First-principles data

Crystal & Space group & Case & Theory & Remark & Result \\
\hline
α-quartz SiO2 & P3221 & F on O's site next to Mg on Si's site, in its lowest form at each charge & HSEsol & not checked against measurements & relaxation volume (charge 0) 17.0 Å³ \\
β-Ga$_{2}$O$_{3}$ & - & Zr–Zn complex (Zr$_{Ga}$–Zn$_{Ga}$), ground-state structure at each charge state q & HSE06 & not checked against measurements & relaxation volume (charge 0) 12.2 Å³; slope of the formation energy with tensile biaxial strain in the (001) plane (charge 0) -187 meV/%; slope of the formation energy with tensile strain under uniaxial stress along [100] (charge 0) -44 meV/% \\
theta-Al2O3 & C2/m & Si on Al's site next to Si on Al's site, in its lowest form at each charge & r2SCAN & the pair may not be bound; not checked against measurements & relaxation volume (charge +2, Fermi level at the valence band top) -3.2 Å³; relaxation volume (charge +2, Fermi level at the conduction band bottom) 11.1 Å³; slope of the formation energy with tensile biaxial strain in the (001) plane (charge +2, Fermi level at the valence band top) 32 meV/%; slope of the formation energy with tensile strain under uniaxial stress along [100] (charge +2, Fermi level at the valence band top) -7 meV/% \\
hexagonal La$_{2}$O$_{3}$ & P$\bar{3}$m1 & vacancy–Hf complex (V$_{La}$–Hf$_{La}$), ground-state structure at each charge state q & HSE06 & an unsure charge correction; not checked against measurements & relaxation volume (charge -3, Fermi level at the valence band top) 7.3 Å³; relaxation volume (charge -3, Fermi level at the conduction band bottom) 4.8 Å³ \\
Si & - & Cr–Au complex (Cr$_{i}$–Au$_{Si}$), ground-state structure at each charge state q & r2SCAN & - & relaxation volume (charge 0) 8.6 Å³; slope of the formation energy with tensile biaxial strain in the (001) plane (charge 0) -66 meV/%; slope of the formation energy with tensile strain under uniaxial stress along [110] (charge 0, minimum over orientations) -65 meV/%; slope of the formation energy with tensile strain under uniaxial stress along [110] (charge 0, maximum over orientations) 3 meV/% \\
HfZrO$_{4}$ & Pc & Ta–N complex (Ta$_{Hf}$–N$_{O}$), ordered phase of the alloy, minimum-energy defect configuration at each q & DD-r2SCAN & not checked against measurements & relaxation volume (charge 0) -1.6 Å³; slope of the formation energy with tensile biaxial strain in the (001) plane (charge 0) 39 meV/%; slope of the formation energy with tensile strain under uniaxial stress along [100] (charge 0) 10 meV/% \\
monoclinic HfO$_{2}$ & P2$_{1}$/c & Ca–C complex (Ca$_{Hf}$–C$_{O}$), ground-state structure at each charge state q & r2SCAN & the pair may not be bound; not checked against measurements & relaxation volume (charge -3, Fermi level at the valence band top) 17.6 Å³; relaxation volume (charge -3, Fermi level at the conduction band bottom) 15.0 Å³ \\
MgO & - & vacancy–Sc complex (V$_{O}$–Sc$_{Mg}$), ground-state structure at each charge state q & HSE06 & the pair may not be bound; not checked against measurements & relaxation volume (charge +2, Fermi level at the valence band top) 8.4 Å³; relaxation volume (charge +2, Fermi level at the conduction band bottom) 29.1 Å³ \\
anatase (TiO$_{2}$) & - & Y–Mg complex (Y$_{Ti}$–Mg$_{Ti}$), ground-state structure at each charge state q & r2SCAN & not checked against measurements & relaxation volume (charge -1, Fermi level at the valence band top) 20.4 Å³; relaxation volume (charge -1, Fermi level at the conduction band bottom) 20.9 Å³; slope of the formation energy with tensile biaxial strain in the (001) plane (charge -1, Fermi level at the valence band top) -165 meV/%; slope of the formation energy with tensile strain under uniaxial stress along [100] (charge -1, Fermi level at the valence band top, minimum over orientations) -82 meV/%; slope of the formation energy with tensile strain under uniaxial stress along [100] (charge -1, Fermi level at the valence band top, maximum over orientations) -52 meV/% \\
ZrSi$_{2}$ & Cmcm & S interstitial migration, ground state S on an Si site with that Si atom ejected, highest saddle for diffusion in the (010) plane, S coordinated by 4 Si and 3 Zr, host Si relaxed off lattice sites & r2SCAN & rough, from a coarse k-mesh & relaxation volume 21.2 Å³ \\
CuAu-type InGaAs$_{2}$ & - & Zn–Sn complex (Zn$_{Ga}$–Sn$_{In}$), ordered phase of the alloy, minimum-energy defect configuration at each q & r2SCAN & not checked against measurements & relaxation volume (charge 0) 0.0 Å³; slope of the formation energy with tensile biaxial strain in the (001) plane (charge 0) -14 meV/%; slope of the formation energy with tensile strain under uniaxial stress along [100] of the tetragonal cell (charge 0) -7 meV/% \\
wurtzite GaN & P63mc & Mn on Ga's site next to interstitial Be, in its lowest form at each charge & DD-r2SCAN & the pair may not be bound; not checked against measurements & relaxation volume (charge +3, Fermi level at the valence band top) 8.2 Å³; relaxation volume (charge +3, Fermi level at the conduction band bottom) 26.3 Å³; slope of the formation energy with tensile biaxial strain in the (001) plane (charge +3, Fermi level at the valence band top) -229 meV/%; slope of the formation energy with tensile strain under uniaxial stress along [100] (charge +3, Fermi level at the valence band top, minimum over orientations) -97 meV/%; slope of the formation energy with tensile strain under uniaxial stress along [100] (charge +3, Fermi level at the valence band top, maximum over orientations) -36 meV/% \\
rhombohedral LaAlO$_{3}$ & R$\bar{3}$c & H–Hf complex (H$_{i}$–Hf$_{Al}$), ground-state structure at each charge state q & HSE06 & rough, as the host's stress is far from linear; not checked against measurements & relaxation volume (charge 0) 20.4 Å³; slope of the formation energy with tensile biaxial strain in the (001) plane (charge 0) -395 meV/%; slope of the formation energy with tensile strain under uniaxial stress along [100] (charge 0, minimum over orientations) -265 meV/%; slope of the formation energy with tensile strain under uniaxial stress along [100] (charge 0, maximum over orientations) 14 meV/% \\
alpha-Ti & - & Ta–vacancy pair (V$_{Ti}$–Ta$_{Ti}$), ground-state configuration along the migration path & r2SCAN & a rival form or path lies close; the same calculation in PBEsol missed its lab check & relaxation volume -5.8 Å³ \\
Al & Fm-3m & He trapped at a vacancy, He next to 12 Al & r2SCAN & rough, from a coarse k-mesh & relaxation volume 2.5 Å³ \\
wurtzite BeO & P6$_{3}$mc & vacancy–Li complex (V$_{O}$–Li$_{Be}$), ground-state structure at each charge state q & r2SCAN & not checked against measurements & relaxation volume (charge +1, Fermi level at the valence band top) 7.1 Å³; relaxation volume (charge +1, Fermi level at the conduction band bottom) 15.0 Å³; slope of the formation energy with tensile biaxial strain in the (001) plane (charge +1, Fermi level at the valence band top) -128 meV/%; slope of the formation energy with tensile strain under uniaxial stress along [100] (charge +1, Fermi level at the valence band top, minimum over orientations) -70 meV/%; slope of the formation energy with tensile strain under uniaxial stress along [100] (charge +1, Fermi level at the valence band top, maximum over orientations) -38 meV/% \\
tetragonal GeO$_{2}$ & - & vacancy–Si complex (V$_{O}$–Si$_{Ge}$), ground-state structure at each charge state q & HSE06 & not checked against measurements & relaxation volume (charge 0) -0.7 Å³; slope of the formation energy with tensile biaxial strain in the (001) plane (charge 0) -130 meV/%; slope of the formation energy with tensile strain under uniaxial stress along [100] (charge 0) -36 meV/% \\
zinc-blende ZnS & - & vacancy–Ti complex (V$_{Zn}$–Ti$_{Zn}$), ground-state configuration along the migration path & HSE06 & a rival form or path lies close; not checked against measurements & relaxation volume (charge 0) -0.5 Å³ \\
Ni5Al3 & Cmmm & interstitial O next to a vacancy of Ni, vacancy on the 2a Ni site, with the a axis shorter than b & r2SCAN & - & relaxation volume (192-site supercell) 4.7 Å³; distance from the defect atom to the nearest Al atom 1.86 Å; distance from the O defect atom to the center of the vacant site 1.62 Å; Bader charge of the O defect atom -1.65 e \\
monoclinic ZrO$_{2}$ & - & vanadium substitutional on Zr, ground-state structure at each charge state q & HSE06 & not checked against measurements & relaxation volume (charge 0) -4.2 Å³ \\
rutile SnO2 & P42/mnm & Pd on Sn's site, in its lowest form at each charge & r2SCAN & not checked against measurements & relaxation volume (charge -1, Fermi level at the valence band top) 0.4 Å³; relaxation volume (charge -1, Fermi level at the conduction band bottom) -8.2 Å³ \\
4H-SiC & - & N–Al complex (N$_{C}$–Al$_{Si}$), ground-state structure at each charge state q & HSE06 & not checked against measurements & relaxation volume (charge 0) 0.5 Å³; slope of the formation energy with tensile biaxial strain in the (001) plane (charge 0) -23 meV/%; slope of the formation energy with tensile strain under uniaxial stress along [100] (charge 0, minimum over orientations) -11 meV/%; slope of the formation energy with tensile strain under uniaxial stress along [100] (charge 0, maximum over orientations) -5 meV/% \\
Ge & - & N–C complex (N$_{Ge}$–C$_{Ge}$), ground-state structure at each charge state q & r2SCAN & - & relaxation volume (charge -2, Fermi level at the valence band top) -13.0 Å³; relaxation volume (charge -2, Fermi level at the conduction band bottom) -27.9 Å³; slope of the formation energy with tensile biaxial strain in the (001) plane (charge -2, Fermi level at the valence band top, minimum over orientations) 6 meV/%; slope of the formation energy with tensile biaxial strain in the (001) plane (charge -2, Fermi level at the valence band top, maximum over orientations) 186 meV/%; slope of the formation energy with tensile strain under uniaxial stress along [110] (charge -2, Fermi level at the valence band top, minimum over orientations) -45 meV/%; slope of the formation energy with tensile strain under uniaxial stress along [110] (charge -2, Fermi level at the valence band top, maximum over orientations) 166 meV/% \\
IrAl & Pm-3m & Br trapped at a vacancy of Ir, Br next to 8 Al and 5 Ir & r2SCAN & the real crystal is probably full of vacancies, unlike this ideal one; rough, from a coarse k-mesh & relaxation volume 10.7 Å³ \\
InP & - & Zr substitutional on In (Zr$_{In}$), ground-state structure at each charge state q & DD-r2SCAN & - & relaxation volume (charge +1, Fermi level at the valence band top) 3.9 Å³; relaxation volume (charge +1, Fermi level at the conduction band bottom) 17.9 Å³; slope of the formation energy with tensile biaxial strain in the (001) plane (charge +1, Fermi level at the valence band top) -16 meV/%; slope of the formation energy with tensile strain under uniaxial stress along [110] (charge +1, Fermi level at the valence band top) -8 meV/% \\
Ni$_{3}$Si & Pm$\bar{3}$m & one He atom captured by the Ni monovacancy, He with 8 Ni and 4 Si neighbors & r2SCAN & rough, from a coarse k-mesh & relaxation volume 0.9 Å³ \\
AlN & - & Zr–O complex (Zr$_{Al}$–O$_{N}$), ground-state structure at each charge state q & r2SCAN & not checked against measurements & relaxation volume (charge +1, Fermi level at the valence band top) 8.4 Å³; relaxation volume (charge +1, Fermi level at the conduction band bottom) 15.1 Å³; slope of the formation energy with tensile biaxial strain in the (001) plane (charge +1, Fermi level at the valence band top) -158 meV/%; slope of the formation energy with tensile strain under uniaxial stress along [100] (charge +1, Fermi level at the valence band top, minimum over orientations) -62 meV/%; slope of the formation energy with tensile strain under uniaxial stress along [100] (charge +1, Fermi level at the valence band top, maximum over orientations) -45 meV/% \\
ScSi & Cmcm & vacancy–C complex (V$_{Sc}$–C$_{i}$) & r2SCAN & only metastable, as the same atoms are lower as a pair; another form has nearly the same energy & relaxation volume (192-site supercell) 1.6 Å³; distance from the defect atom to the nearest Si atom 1.96 Å; distance from the C defect atom to the center of the vacant site 2.05 Å; Bader charge of the C defect atom -2.19 e \\
TiSi$_{2}$ & Cmcm & S at an interstitial site (S$_{i}$), another low-energy site, S with 3 Si and 2 Ti neighbors, 1.36 Å from the nearest ideal Si lattice position & r2SCAN & rough, from a coarse k-mesh & relaxation volume 24.7 Å³ \\
zircon-type ZrSiO$_{4}$ & - & vacancy–La complex (V$_{O}$–La$_{Zr}$), ground-state structure at each charge state q & HSE06 & not checked against measurements & relaxation volume (charge -1, Fermi level at the valence band top) 12.2 Å³; relaxation volume (charge -1, Fermi level at the conduction band bottom) 7.8 Å³; slope of the formation energy with tensile biaxial strain in the (001) plane (charge -1, Fermi level at the valence band top) -209 meV/%; slope of the formation energy with tensile strain under uniaxial stress along [100] (charge -1, Fermi level at the valence band top, minimum over orientations) -126 meV/%; slope of the formation energy with tensile strain under uniaxial stress along [100] (charge -1, Fermi level at the valence band top, maximum over orientations) -74 meV/% \\
ZnO & - & vanadium substitutional on Zn, ground-state structure at each charge state q & HSE06 & not checked against measurements & relaxation volume (charge +1, Fermi level at the valence band top) 2.6 Å³; relaxation volume (charge +1, Fermi level at the conduction band bottom) 5.1 Å³; slope of the formation energy with tensile biaxial strain in the (001) plane (charge +1, Fermi level at the valence band top) -50 meV/%; slope of the formation energy with tensile strain under uniaxial stress along [100] (charge +1, Fermi level at the valence band top) -14 meV/% \\
cubic Y$_{2}$O$_{3}$ & - & vacancy–La complex (V$_{Y}$–La$_{Y}$), ground-state configuration along the migration path & r2SCAN & a rival form or path lies close; not checked against measurements & relaxation volume (charge -3, Fermi level at the valence band top) 21.8 Å³; relaxation volume (charge -3, Fermi level at the conduction band bottom) 8.7 Å³ \\